Relaxed structures from a DFT study of these cases:
- B on Si's site with added H near the interface of HfO2 on Si(001)
- B on Si's site near the interface of HfO2 on Si(001)

They can include metastable forms and reference structures, such as a clean host or a free molecule. Learned potentials proposed many of the starting structures, and made any amorphous part.

A periodic cell (BH5Hf39O90Si103, charge -1, net moment 1 μB), relaxed in r2SCAN:
238
Lattice="10.8885 0 0 0 10.8885 0 -0.3885 -0.5417 31.6355" pbc="T T T"
O 1.303 9.31 0.149
O 1.157 4.101 0.275
Si 7.614 8.351 0.384
Si 0.146 10.453 0.405
Si 5.332 10.68 0.426
Si 2.386 3.042 0.548
Si 7.415 3.155 0.731
Si 5.803 4.952 0.722
Si 10.847 5.157 0.661
Si 2.369 8.187 0.69
Si 1.221 1.275 1.69
Si 9.305 9.45 1.69
Si 6.51 1.309 1.837
Si 9.271 3.998 1.931
Si 3.95 4.083 1.929
Si 6.672 6.767 1.901
Si 3.904 9.47 1.882
Si 1.122 6.713 1.973
Si 7.99 -0.047 3.107
Si 10.701 2.571 3.142
Si 2.529 -0.03 3.197
Si 5.26 8.096 3.234
Si 10.605 8.12 3.201
Si 5.192 2.63 3.282
Si 2.565 5.413 3.284
Si 8.013 5.439 3.313
Si 9.332 1.272 4.543
Si 1.162 3.979 4.532
Si 1.142 9.46 4.549
Si 6.647 9.491 4.532
Si 3.852 1.291 4.633
Si 6.576 4.038 4.601
Si 3.894 6.778 4.636
Si 9.364 6.773 4.658
Si 5.271 -0.065 5.924
Si 10.682 -0.074 5.923
Si 7.976 2.663 5.905
Si 10.746 5.377 5.934
Si 7.971 8.141 5.949
Si 2.51 2.675 5.959
Si 5.192 5.371 6.001
Si 2.482 8.079 5.972
Si 1.142 1.304 7.28
Si 6.605 1.33 7.295
Si 9.349 4.023 7.258
Si 6.609 6.762 7.283
Si 3.884 9.47 7.267
Si 9.36 9.459 7.321
Si 3.715 4.115 7.395
Si 1.271 6.578 7.39
B 2.371 5.225 8.481
Si 2.542 -0.037 8.617
Si 5.208 2.717 8.635
Si 10.722 2.705 8.642
Si 8.008 5.412 8.61
Si 10.75 8.054 8.639
Si 5.29 8.165 8.627
Si 8.006 -0.018 8.665
H 3.131 5.967 9.224
Si 1.275 4.133 9.851
Si 3.881 1.32 10.004
Si 9.377 1.36 10.008
Si 6.641 4.064 9.96
Si 9.36 6.744 10.017
Si 1.199 9.478 9.974
Si 6.622 9.504 10.018
Si 4.142 6.981 10.252
Si -0.123 -0.006 11.325
Si 2.53 2.727 11.319
Si 8.021 2.752 11.332
Si -0.111 5.391 11.33
Si 7.956 8.085 11.348
Si 5.229 -0.034 11.37
Si 5.345 5.381 11.411
Si 2.551 8.187 11.402
Si 6.585 1.432 12.617
Si 9.364 9.494 12.575
Si 3.931 4.023 12.711
Si 1.24 6.758 12.713
Si 1.208 1.361 12.755
Si 9.403 4.069 12.755
Si 6.652 6.733 12.812
Si 3.891 9.506 12.8
Si 7.996 0.048 13.795
Si 10.702 8.149 13.945
Si 5.275 2.702 14.126
Si 2.661 5.418 14.088
Si 5.231 8.086 14.126
Si 2.55 0.016 14.183
Si -0.113 2.736 14.151
Si 8.044 5.373 14.194
Si 6.691 9.597 15.143
Si 9.254 1.326 15.285
Si 9.494 6.774 15.414
Si 1.132 9.437 15.406
Si 1.325 4.101 15.517
Si 3.973 1.32 15.576
Si 6.617 4.027 15.59
Si 3.944 6.732 15.632
Si 8.129 8.35 16.421
Si 10.341 -0.279 16.543
Si 2.006 7.642 16.641
Si 5.567 -0.012 16.744
Si 0.364 5.887 16.719
Si 7.695 2.294 16.77
Si 2.931 2.979 16.897
Si 5.167 5.211 17.096
O 9.187 9.499 17.197
O 6.657 1.105 17.327
O 7.003 7.658 17.332
O 4.05 4.035 17.59
O 10.602 0.434 18.013
H 8.394 2.842 17.961
H 2.191 8.088 18.042
O 5.023 9.894 17.97
O 0.011 5.44 18.237
O 2.376 2.35 18.31
O 5.76 5.763 18.53
Hf 5.985 8.007 19.02
Hf 9.234 10.239 19.294
Hf 1 1.405 19.45
O 7.72 8.995 19.41
O 1.68 10.304 19.541
O 3.917 7.894 19.579
Hf 3.685 10.003 19.698
O 10.581 2.849 19.781
O 8.088 0.903 19.881
O 4.329 1.069 19.932
O 8.588 6.163 19.85
O 5.972 3.02 20.033
Hf 10.125 4.87 19.962
Hf 3.934 3.178 20.179
O 10.117 8.757 20.302
Hf 6.832 4.969 20.432
O 2.479 4.569 20.483
O 8.506 3.785 20.644
O 5.49 9.74 20.629
O 6.523 7.139 20.741
O 10.49 0.388 20.777
Hf 6.248 0.911 20.769
O 4.816 5.072 21.041
O 2.082 1.975 21.068
Hf 3.342 6.627 21.134
Hf 8.386 7.861 21.17
Hf 9.214 2.021 21.371
O 0.349 5.286 21.547
Hf 0.863 9.592 21.473
O 1.523 7.656 21.578
O 2.957 10.078 21.633
O 7.627 9.907 21.893
O 7.319 1.951 22.18
O 4.038 2.898 22.227
Hf 1.671 3.817 22.281
O 4.426 7.675 22.33
O 9.144 6.363 22.421
O 6.903 4.958 22.487
O 5.249 0.491 22.644
O -0.221 2.834 22.557
Hf 3.203 0.882 22.735
Hf 5.702 9.126 22.751
O 3.039 5.445 22.934
O 10.19 8.749 22.855
Hf 0.167 6.776 23.002
Hf 5.021 4.538 23.212
O 7.417 7.972 23.248
O 1.077 -0.233 23.258
O 9.224 0.779 23.406
O 2.045 2.269 23.683
Hf 8.625 9.765 23.72
Hf 7.841 6.017 24.017
Hf 0.213 1.491 24.087
Hf 6.793 1.497 24.092
O 0.869 5.051 24.065
O 1.646 7.739 24.346
O 5.99 3.253 24.384
O 6.673 10.365 24.431
O 3.31 -0.238 24.489
O 5.733 5.998 24.515
O 9.942 6.665 24.843
O 4.971 8.599 24.756
Hf 2.624 5.999 24.955
O 3.671 4.247 25.096
O 8.55 4.427 25.22
Hf 1.665 9.588 25.266
O 0.256 2.871 25.543
O 5.137 1.348 25.602
O 8.858 9.622 25.711
O 0.731 0.411 25.794
O 7.995 1.518 25.772
Hf 10.523 4.815 25.775
O 7.659 7.053 25.842
Hf 4.787 10.284 25.897
Hf 5.682 7.264 26.098
Hf 4.382 3 26.417
O 3.669 6.841 26.492
O 1.42 5.673 26.556
Hf 9.418 7.78 26.576
O 0.351 8.723 26.723
O 3.056 9.503 26.784
Hf 7.807 3.288 26.857
O 5.947 4.181 26.901
O 6.23 9.201 27.055
Hf 8.013 -0.139 27.323
Hf 0.484 1.831 27.363
O 2.514 2.695 27.351
O 9.784 3.389 27.362
O 9.9 6 27.518
O 4.505 0.322 27.948
O 9.824 0.503 27.868
O 7.105 1.695 28.033
Hf 2.36 6.678 28.133
O 6.126 6.728 28.111
O 8.908 8.904 28.22
O 1.44 0.227 28.552
O 7.834 4.322 28.747
O 3.69 5.279 28.672
Hf -0.065 9.727 28.7
O 4.741 2.944 28.776
Hf 3.127 9.939 28.818
Hf 5.867 4.886 28.891
Hf 10.105 4.632 29.029
O 1.638 8.47 28.998
O 0.539 2.98 29.095
O 6.935 -0.457 29.201
Hf 2.514 3.618 29.169
O 1.216 5.373 29.191
O 4.35 8.405 29.212
Hf 6.341 8.469 29.191
Hf 5.646 1.161 29.295
O 7.466 7.333 30.486
O 10.211 10.24 30.521
O 4.406 -0.069 30.631
O 2.766 2.415 30.746
O 5.351 4.856 30.8
H 7.231 2.276 30.879
O 9.768 5.103 30.919
H 2.635 6.973 31.166
O 6.056 8.986 31.561

A periodic cell (BH5Hf39O90Si103, charge -1, net moment 1 μB), relaxed in r2SCAN:
238
Lattice="10.8885 0 0 0 10.8885 0 -0.3885 -0.5417 31.6355" pbc="T T T"
O 1.326 9.338 0.165
O 1.178 4.125 0.283
Si 7.629 8.367 0.397
Si 0.161 10.473 0.42
Si 5.344 10.694 0.44
Si 2.404 3.063 0.564
Si 5.828 4.967 0.739
Si 10.865 5.176 0.671
Si 2.387 8.215 0.716
Si 7.438 3.168 0.751
Si 1.237 1.298 1.708
Si 9.319 9.466 1.705
Si 6.523 1.324 1.852
Si 9.294 4.018 1.95
Si 3.969 4.106 1.945
Si 6.698 6.783 1.923
Si 3.921 9.498 1.913
Si 1.138 6.734 1.989
Si 8.001 -0.035 3.124
Si 2.546 0.006 3.229
Si 10.725 2.596 3.164
Si 10.622 8.139 3.221
Si 5.208 2.648 3.299
Si 2.587 5.439 3.303
Si 8.046 5.458 3.342
Si 5.277 8.111 3.252
Si 9.348 1.288 4.549
Si 1.189 4.006 4.556
Si 6.603 4.048 4.615
Si 1.155 9.486 4.564
Si 6.657 9.501 4.553
Si 3.864 1.335 4.674
Si 3.917 6.8 4.664
Si 9.407 6.785 4.696
Si 5.279 -0.047 5.938
Si 10.696 -0.046 5.933
Si 8.005 2.675 5.915
Si 2.533 2.736 6.01
Si 5.22 5.375 6.011
Si 10.805 5.401 5.982
Si 2.494 8.111 5.988
Si 7.993 8.152 5.96
H 5.322 8.033 6.959
Si 1.141 1.349 7.288
Si 6.617 1.345 7.293
Si 9.389 4.027 7.264
Si 6.646 6.754 7.292
Si 3.861 9.525 7.289
Si 9.374 9.474 7.321
Si 3.748 4.188 7.467
Si 1.342 6.612 7.459
Si 2.508 0.01 8.622
Si 5.227 2.725 8.637
Si 8.048 5.385 8.615
Si 10.757 8.074 8.641
Si 7.997 -0.024 8.656
Si 10.756 2.745 8.655
B 2.546 5.403 8.657
Si 5.186 8.092 8.651
Si 1.333 4.193 9.865
Si 3.757 6.594 9.851
Si 3.879 1.333 9.995
Si 9.382 1.368 9.992
Si 6.653 4.067 9.962
Si 9.371 6.743 10.009
Si 1.201 9.491 9.976
Si 6.594 9.475 9.981
Si -0.136 -0.01 11.316
Si 5.219 -0.045 11.342
Si 2.529 2.728 11.323
Si 8.018 2.742 11.326
Si -0.112 5.391 11.333
Si 5.255 5.403 11.292
Si 2.576 8.1 11.279
Si 7.94 8.073 11.321
Si 6.579 1.414 12.599
Si 9.342 9.489 12.554
Si 1.199 1.347 12.738
Si 3.938 4.029 12.687
Si 9.394 4.058 12.739
Si 6.592 6.718 12.742
Si 1.245 6.769 12.687
Si 3.88 9.449 12.727
Si 7.982 0.035 13.788
Si 10.687 8.145 13.92
Si 2.544 -0.036 14.127
Si -0.122 2.723 14.14
Si 5.267 2.689 14.103
Si 2.65 5.41 14.064
Si 7.995 5.367 14.139
Si 5.217 8.074 14.108
Si 6.678 9.582 15.131
Si 9.242 1.315 15.275
Si 9.463 6.76 15.369
Si 1.118 9.424 15.387
Si 3.958 1.288 15.533
Si 1.317 4.089 15.495
Si 6.601 4.02 15.567
Si 3.922 6.717 15.616
Si 8.119 8.337 16.408
Si 10.331 10.599 16.535
Si 1.98 7.623 16.626
Si 5.552 -0.023 16.728
Si 0.333 5.865 16.689
Si 7.681 2.289 16.755
Si 2.918 2.954 16.871
Si 5.152 5.197 17.081
O 9.184 9.481 17.187
O 6.634 1.104 17.306
O 6.999 7.646 17.327
O 4.046 4.003 17.558
O 10.595 0.421 18.007
H 8.374 2.832 17.951
H 2.158 8.061 18.031
O 5.013 9.888 17.96
O -0.023 5.426 18.209
O 2.36 2.325 18.282
O 5.74 5.749 18.518
Hf 5.977 7.998 19.011
Hf 9.229 10.229 19.29
Hf 0.996 1.397 19.443
O 7.713 8.987 19.405
O 1.676 10.296 19.54
O 3.91 7.89 19.574
Hf 3.682 10 19.695
O 10.578 2.841 19.775
O 8.084 0.895 19.875
O 4.328 1.065 19.927
O 8.584 6.156 19.852
O 5.97 3.014 20.034
Hf 10.121 4.863 19.952
Hf 3.934 3.172 20.184
O 10.109 8.75 20.306
Hf 6.827 4.961 20.43
O 2.477 4.565 20.476
O 8.505 3.779 20.639
O 5.486 9.735 20.626
O 6.515 7.129 20.73
O 10.486 0.381 20.772
Hf 6.246 0.902 20.769
O 4.813 5.066 21.042
O 2.081 1.973 21.059
Hf 3.341 6.624 21.133
Hf 8.375 7.854 21.167
Hf 9.213 2.015 21.367
O 0.342 5.284 21.54
Hf 0.859 9.589 21.474
O 1.521 7.653 21.578
O 2.954 10.075 21.631
O 7.621 9.905 21.892
O 7.319 1.944 22.179
O 4.036 2.894 22.227
Hf 1.665 3.815 22.276
O 4.425 7.673 22.329
O 9.141 6.365 22.424
O 6.902 4.958 22.485
O 5.245 0.487 22.644
O -0.225 2.829 22.554
Hf 3.198 0.877 22.738
Hf 5.697 9.127 22.755
O 3.036 5.441 22.932
O 10.193 8.75 22.86
Hf 0.165 6.774 23.001
Hf 5.019 4.537 23.213
O 7.411 7.969 23.244
O 1.08 -0.229 23.256
O 9.223 0.775 23.407
O 2.04 2.27 23.679
Hf 8.622 9.76 23.72
Hf 7.839 6.015 24.02
Hf 0.211 1.49 24.089
Hf 6.795 1.496 24.093
O 0.866 5.05 24.063
O 1.647 7.738 24.347
O 5.991 3.251 24.38
O 6.672 10.364 24.432
O 3.311 -0.239 24.492
O 5.733 5.997 24.517
O 9.942 6.664 24.845
O 4.971 8.597 24.761
Hf 2.623 5.997 24.955
O 3.672 4.245 25.098
O 8.55 4.427 25.223
Hf 1.666 9.586 25.272
O 0.257 2.87 25.545
O 5.139 1.35 25.607
O 8.859 9.623 25.712
O 0.733 0.411 25.795
O 7.996 1.52 25.774
Hf 10.523 4.814 25.777
O 7.659 7.055 25.842
Hf 4.789 10.284 25.902
Hf 5.684 7.264 26.104
Hf 4.384 3.001 26.423
O 3.67 6.837 26.494
O 1.421 5.671 26.557
Hf 9.421 7.781 26.578
O 0.354 8.723 26.726
O 3.059 9.503 26.79
Hf 7.809 3.288 26.863
O 5.949 4.181 26.905
O 6.232 9.202 27.059
Hf 8.016 -0.137 27.326
Hf 0.487 1.832 27.367
O 2.517 2.697 27.358
O 9.787 3.391 27.366
O 9.9 6.001 27.521
O 9.828 0.503 27.872
O 4.507 0.324 27.955
O 7.108 1.696 28.037
Hf 2.36 6.677 28.135
O 6.13 6.73 28.118
O 8.911 8.906 28.224
O 1.443 0.227 28.555
O 3.692 5.283 28.685
Hf -0.063 9.729 28.71
O 4.746 2.948 28.785
O 7.838 4.324 28.752
Hf 3.13 9.939 28.825
Hf 5.869 4.888 28.9
Hf 10.106 4.633 29.036
O 1.641 8.47 29.002
O 0.54 2.98 29.101
O 6.939 -0.454 29.204
Hf 2.515 3.621 29.178
O 1.217 5.374 29.192
O 4.358 8.412 29.222
Hf 6.348 8.472 29.2
Hf 5.648 1.163 29.302
O 7.477 7.347 30.498
O 10.223 10.247 30.531
O 4.415 -0.062 30.642
O 2.777 2.427 30.758
O 5.375 4.868 30.813
H 7.25 2.29 30.9
O 9.782 5.112 30.927
H 2.663 7.002 31.196
O 6.066 8.997 31.576

A periodic cell (BH5Hf39O90Si103), relaxed in r2SCAN:
238
Lattice="10.8885 0 0 0 10.8885 0 -0.3885 -0.5417 31.6355" pbc="T T T"
O 1.332 9.359 0.162
O 1.177 4.15 0.286
Si 7.633 8.39 0.388
Si 0.159 10.486 0.399
Si 5.361 10.724 0.436
Si 2.399 3.083 0.546
Si 7.446 3.185 0.744
Si 5.827 4.977 0.722
Si 10.857 5.198 0.654
Si 2.397 8.236 0.699
Si 1.23 1.323 1.679
Si 9.322 9.486 1.692
Si 6.533 1.347 1.854
Si 9.293 4.04 1.943
Si 3.973 4.11 1.931
Si 6.686 6.802 1.899
Si 3.925 9.523 1.896
Si 1.139 6.755 1.966
Si 8.011 -0.014 3.114
Si 10.723 2.61 3.15
Si 2.553 0.052 3.19
Si 5.276 8.131 3.235
Si 10.625 8.16 3.195
Si 5.214 2.666 3.296
Si 2.583 5.449 3.272
Si 8.021 5.474 3.315
Si 9.348 1.313 4.544
Si 1.208 4.007 4.534
Si 6.661 9.523 4.531
Si 1.142 9.551 4.506
Si 6.595 4.073 4.614
Si 3.916 6.797 4.63
Si 9.367 6.822 4.649
Si 3.868 1.351 4.665
Si 5.287 -0.037 5.927
Si 10.695 -0.021 5.929
Si 7.997 2.691 5.916
Si 10.722 5.363 5.898
Si 2.541 8.215 5.883
Si 2.54 2.744 6.016
Si 5.221 5.406 6.017
Si 7.975 8.175 5.953
Si 1.049 6.917 7.15
Si 1.166 1.339 7.293
Si 6.623 1.345 7.297
Si 9.368 4.037 7.29
Si 6.627 6.794 7.295
Si 3.92 9.498 7.294
Si 9.326 9.533 7.309
Si 3.811 4.148 7.476
H 2.016 6.113 8.169
Si 2.555 -0.019 8.621
Si 8.009 5.423 8.616
Si 7.974 -0.01 8.685
Si 5.26 2.702 8.667
Si 10.77 2.738 8.669
Si 5.216 8.075 8.665
Si 10.671 8.167 8.681
B 2.739 5.236 8.871
Si 1.343 4.132 9.947
Si 3.903 1.309 10.018
Si 9.395 1.359 10.008
Si 6.674 4.062 9.986
Si 3.857 6.607 9.958
Si 9.363 6.732 10.026
Si 1.238 9.488 9.991
Si 6.59 9.459 10.014
Si -0.116 -0.02 11.333
Si 8.041 2.734 11.347
Si 2.585 8.081 11.321
Si 5.239 -0.059 11.38
Si 2.559 2.682 11.378
Si -0.101 5.39 11.36
Si 5.307 5.377 11.368
Si 7.954 8.075 11.356
Si 6.593 1.413 12.622
Si 9.362 9.485 12.578
Si 3.955 4.012 12.729
Si 1.249 6.762 12.72
Si 1.209 1.322 12.777
Si 9.406 4.053 12.764
Si 6.628 6.714 12.793
Si 3.888 9.443 12.758
Si 7.997 0.032 13.806
Si 10.697 8.14 13.951
Si 5.286 2.677 14.136
Si 2.658 5.401 14.088
Si 5.229 8.067 14.135
Si 2.556 -0.053 14.164
Si -0.111 2.715 14.161
Si 8.019 5.356 14.179
Si 6.691 9.579 15.146
Si 9.252 1.31 15.294
Si 9.478 6.755 15.401
Si 1.13 9.411 15.418
Si 1.326 4.079 15.513
Si 3.971 1.279 15.555
Si 6.618 4.012 15.596
Si 3.932 6.709 15.634
Si 8.124 8.329 16.427
Si 10.338 10.591 16.551
Si 5.563 -0.03 16.745
Si 0.347 5.855 16.71
Si 1.993 7.609 16.651
Si 7.695 2.28 16.782
Si 2.925 2.945 16.885
Si 5.159 5.19 17.096
O 9.19 9.475 17.194
O 6.646 1.095 17.321
O 6.992 7.638 17.328
O 4.051 3.997 17.559
O 10.595 0.419 18.015
H 8.395 2.819 17.974
O 5.014 9.879 17.963
H 2.169 8.044 18.055
O -0.012 5.412 18.222
O 2.362 2.315 18.287
O 5.741 5.745 18.527
Hf 5.977 7.993 19.025
Hf 9.23 10.226 19.299
O 7.715 8.982 19.402
Hf 0.997 1.393 19.456
O 1.674 10.289 19.539
O 3.91 7.882 19.573
Hf 3.679 9.993 19.701
O 10.577 2.836 19.78
O 8.581 6.149 19.845
O 8.086 0.894 19.877
O 4.331 1.055 19.928
O 5.974 3.009 20.028
Hf 10.117 4.856 19.964
Hf 3.941 3.163 20.197
O 10.113 8.741 20.301
Hf 6.829 4.953 20.437
O 2.48 4.553 20.479
O 8.505 3.773 20.649
O 5.487 9.721 20.623
O 6.517 7.124 20.739
O 10.487 0.375 20.778
Hf 6.249 0.89 20.769
O 4.814 5.057 21.047
O 2.086 1.964 21.066
Hf 3.338 6.614 21.132
Hf 8.382 7.848 21.166
Hf 9.211 2.007 21.375
O 0.347 5.278 21.541
Hf 0.859 9.579 21.474
O 1.521 7.645 21.576
O 2.952 10.068 21.633
O 7.621 9.903 21.885
O 7.311 1.94 22.177
O 4.047 2.88 22.235
Hf 1.663 3.808 22.279
O 4.421 7.665 22.326
O 9.14 6.353 22.415
O 6.901 4.947 22.488
O 5.245 0.472 22.643
O -0.223 2.825 22.555
Hf 3.2 0.869 22.74
Hf 5.697 9.114 22.75
O 3.036 5.433 22.93
O 10.186 8.74 22.85
Hf 0.162 6.768 22.997
Hf 5.02 4.529 23.217
O 7.415 7.966 23.241
O 1.075 -0.245 23.262
O 9.222 0.773 23.398
O 2.041 2.261 23.68
Hf 8.622 9.759 23.714
Hf 7.837 6.013 24.014
Hf 0.21 1.482 24.088
Hf 6.788 1.492 24.089
O 0.864 5.044 24.059
O 1.641 7.732 24.345
O 5.998 3.253 24.396
O 6.674 10.359 24.434
O 3.305 -0.249 24.491
O 5.727 5.995 24.511
O 9.937 6.661 24.838
O 4.968 8.593 24.753
Hf 2.62 5.992 24.947
O 3.668 4.239 25.09
O 8.547 4.425 25.212
Hf 1.662 9.581 25.264
O 0.251 2.864 25.541
O 5.13 1.344 25.589
O 8.867 9.621 25.705
O 0.731 0.404 25.797
O 7.997 1.518 25.764
Hf 10.517 4.808 25.767
O 7.653 7.049 25.84
Hf 4.792 10.28 25.89
Hf 5.676 7.258 26.095
Hf 4.38 2.995 26.411
O 1.413 5.66 26.546
O 3.662 6.834 26.489
Hf 9.413 7.776 26.57
O 0.354 8.711 26.733
Hf 7.798 3.293 26.844
O 3.061 9.491 26.785
O 5.937 4.19 26.897
O 6.234 9.204 27.05
Hf 8.014 -0.129 27.309
O 2.509 2.698 27.347
Hf 0.481 1.831 27.362
O 9.775 3.386 27.358
O 9.895 5.996 27.511
O 4.499 0.332 27.939
O 9.824 0.499 27.865
O 7.1 1.706 28.018
Hf 2.331 6.671 28.116
O 6.12 6.737 28.113
O 8.901 8.901 28.217
O 1.438 0.225 28.553
O 7.827 4.33 28.742
O 3.675 5.296 28.683
Hf -0.066 9.725 28.691
O 4.734 2.957 28.773
Hf 3.128 9.935 28.802
Hf 5.857 4.894 28.882
Hf 10.087 4.63 29.022
O 1.647 8.466 29.002
O 0.53 2.981 29.095
O 6.942 -0.438 29.192
Hf 2.505 3.628 29.16
O 1.199 5.374 29.186
Hf 6.371 8.485 29.176
Hf 5.64 1.17 29.279
O 4.391 8.459 29.253
O 7.486 7.365 30.498
O 10.211 10.247 30.518
O 4.435 -0.015 30.657
O 2.772 2.444 30.749
O 5.366 4.87 30.802
H 7.274 2.301 30.902
O 9.763 5.12 30.918
H 2.675 7.018 31.186
O 6.087 9.03 31.594

A periodic cell (BH5Hf39O90Si103), relaxed in r2SCAN:
238
Lattice="10.8885 0 0 0 10.8885 0 -0.3885 -0.5417 31.6355" pbc="T T T"
O 1.349 9.338 0.161
O 1.205 4.129 0.282
Si 7.654 8.374 0.385
Si 0.176 10.466 0.404
Si 5.378 10.706 0.431
Si 2.422 3.056 0.543
Si 7.468 3.168 0.735
Si 5.853 4.964 0.725
Si -0.004 5.174 0.653
Si 2.408 8.205 0.686
Si 1.254 1.294 1.689
Si 9.345 9.462 1.7
Si 6.558 1.326 1.843
Si 9.322 4.011 1.93
Si 3.994 4.096 1.923
Si 6.723 6.781 1.907
Si 3.947 9.484 1.877
Si 1.154 6.735 1.97
Si 8.032 -0.032 3.113
Si 2.561 -0.023 3.187
Si 10.744 2.59 3.15
Si 5.298 8.111 3.231
Si 10.645 8.138 3.213
Si 5.236 2.647 3.277
Si 2.604 5.43 3.27
Si 8.093 5.465 3.309
Si 9.376 1.287 4.544
Si 1.197 4.02 4.533
Si 6.685 9.5 4.528
Si 3.902 1.287 4.614
Si 6.661 4.042 4.563
Si 3.911 6.804 4.626
Si 1.177 9.482 4.556
Si 9.426 6.789 4.689
Si 5.307 -0.065 5.922
Si 10.714 -0.051 5.934
Si 2.507 2.646 5.92
Si 8.03 2.675 5.91
Si 5.32 5.439 5.92
Si -0.072 5.403 5.988
Si 2.516 8.111 5.984
Si 8.004 8.157 5.952
Si 4.061 3.896 7.155
Si 1.161 1.326 7.312
Si 6.679 1.295 7.278
Si 9.385 4.046 7.269
Si 6.642 6.801 7.311
Si 3.918 9.487 7.276
Si 9.378 9.479 7.324
Si 1.304 6.671 7.466
H 3.186 4.78 8.185
Si 2.555 -0.034 8.622
Si 8.027 5.426 8.615
Si 8.014 -0.048 8.683
Si 5.327 2.639 8.676
Si 10.758 2.755 8.668
Si 5.205 8.092 8.663
Si 10.737 8.104 8.67
B 2.383 5.594 8.868
Si 3.87 1.328 10.01
Si 9.379 1.379 10.006
Si 6.655 4.101 9.978
Si 1.269 4.208 9.95
Si 3.773 6.69 9.95
Si 9.348 6.768 10.032
Si 1.202 9.509 9.997
Si 6.576 9.477 10.012
Si -0.138 0.01 11.336
Si 2.529 2.741 11.348
Si 8.013 2.759 11.341
Si 5.242 5.414 11.33
Si 5.219 -0.03 11.375
Si 10.729 5.424 11.393
Si 2.551 8.145 11.353
Si 7.928 8.098 11.359
Si 6.577 1.433 12.62
Si 9.345 9.505 12.578
Si 3.934 4.037 12.719
Si 1.228 6.786 12.73
Si 1.195 1.361 12.761
Si 9.369 4.069 12.779
Si 6.587 6.73 12.773
Si 3.874 9.483 12.774
Si 7.981 0.051 13.805
Si 10.676 8.162 13.957
Si 5.266 2.701 14.128
Si 2.64 5.421 14.089
Si 5.209 8.088 14.134
Si 2.535 -0.012 14.164
Si -0.13 2.737 14.161
Si 7.979 5.38 14.177
Si 6.674 9.598 15.145
Si 9.235 1.329 15.294
Si 9.451 6.773 15.398
Si 1.113 9.439 15.416
Si 1.306 4.101 15.513
Si 3.955 1.307 15.555
Si 6.591 4.031 15.596
Si 3.913 6.731 15.636
Si 8.104 8.35 16.428
Si 10.32 -0.277 16.553
Si 1.972 7.634 16.648
Si 5.545 -0.011 16.743
Si 0.325 5.877 16.708
Si 7.676 2.299 16.779
Si 2.906 2.968 16.887
Si 5.139 5.21 17.1
O 9.173 9.492 17.194
O 6.631 1.112 17.318
O 6.971 7.658 17.327
O 4.028 4.022 17.567
O 10.58 0.434 18.017
H 8.379 2.836 17.971
O 4.998 9.897 17.96
H 2.151 8.065 18.053
O -0.025 5.429 18.222
O 2.347 2.327 18.285
O 5.729 5.76 18.53
Hf 5.967 8.006 19.031
Hf 9.22 10.235 19.302
O 7.709 8.988 19.404
Hf 0.988 1.402 19.456
O 1.664 10.299 19.538
O 3.899 7.893 19.574
Hf 3.669 10.003 19.699
O 10.569 2.846 19.782
O 8.57 6.157 19.845
O 8.076 0.902 19.878
O 4.321 1.066 19.929
O 5.966 3.018 20.028
Hf 10.108 4.866 19.964
Hf 3.932 3.174 20.197
O 10.107 8.749 20.301
Hf 6.821 4.962 20.438
O 2.472 4.563 20.48
O 8.497 3.782 20.649
O 5.48 9.731 20.619
O 6.51 7.134 20.744
O 10.478 0.383 20.78
Hf 6.239 0.902 20.769
O 4.807 5.065 21.048
O 2.078 1.974 21.066
Hf 3.33 6.622 21.133
Hf 8.376 7.855 21.169
Hf 9.203 2.016 21.377
O 0.34 5.284 21.542
Hf 0.851 9.586 21.474
O 1.514 7.652 21.577
O 2.943 10.076 21.631
O 7.618 9.903 21.886
O 7.304 1.947 22.179
O 4.041 2.886 22.234
Hf 1.656 3.815 22.28
O 4.413 7.674 22.327
O 9.134 6.357 22.416
O 6.895 4.951 22.489
O 5.24 0.476 22.642
O -0.231 2.831 22.558
Hf 3.194 0.874 22.74
Hf 5.694 9.118 22.749
O 10.18 8.744 22.85
O 3.031 5.44 22.931
Hf 0.157 6.773 22.999
Hf 5.013 4.534 23.217
O 7.411 7.97 23.245
O 1.069 -0.24 23.262
O 9.215 0.778 23.4
O 2.035 2.265 23.68
Hf 8.617 9.762 23.716
Hf 7.833 6.015 24.015
Hf 0.205 1.486 24.088
Hf 6.786 1.496 24.092
O 0.861 5.048 24.059
O 1.637 7.737 24.346
O 5.987 3.255 24.397
O 6.67 10.363 24.433
O 3.303 -0.244 24.491
O 5.724 5.999 24.513
O 9.934 6.663 24.839
O 4.967 8.595 24.754
Hf 2.617 5.998 24.947
O 3.664 4.244 25.089
O 8.546 4.425 25.213
Hf 1.661 9.585 25.265
O 0.252 2.866 25.543
O 5.131 1.345 25.593
O 8.864 9.622 25.707
O 0.727 0.406 25.796
O 7.996 1.52 25.766
Hf 10.516 4.809 25.768
O 7.651 7.048 25.843
Hf 4.791 10.281 25.891
Hf 5.675 7.261 26.098
Hf 4.383 3.001 26.408
O 1.412 5.662 26.547
O 3.662 6.832 26.492
Hf 9.411 7.777 26.572
O 0.351 8.714 26.734
Hf 7.8 3.293 26.849
O 3.061 9.491 26.785
O 5.941 4.192 26.898
O 6.234 9.205 27.051
Hf 8.014 -0.129 27.312
O 2.512 2.699 27.347
Hf 0.483 1.83 27.362
O 9.777 3.385 27.36
O 9.896 5.996 27.513
O 4.5 0.33 27.942
O 9.825 0.498 27.869
O 7.102 1.706 28.022
Hf 2.333 6.666 28.119
O 6.121 6.737 28.115
O 8.899 8.9 28.219
O 1.441 0.222 28.552
O 7.83 4.33 28.745
O 3.678 5.292 28.689
Hf -0.063 9.723 28.691
O 4.739 2.956 28.773
Hf 3.131 9.93 28.802
Hf 5.86 4.893 28.885
Hf 10.091 4.627 29.022
O 1.651 8.462 28.999
O 0.534 2.976 29.097
O 6.945 -0.439 29.193
Hf 2.51 3.62 29.162
O 1.202 5.367 29.186
Hf 6.381 8.482 29.18
Hf 5.64 1.168 29.281
O 4.399 8.458 29.256
O 7.502 7.353 30.493
O 10.224 10.231 30.524
O 4.448 -0.025 30.66
O 2.787 2.418 30.741
O 5.381 4.867 30.808
H 7.296 2.29 30.893
O 9.782 5.104 30.923
H 2.67 6.983 31.166
O 6.107 9.014 31.588
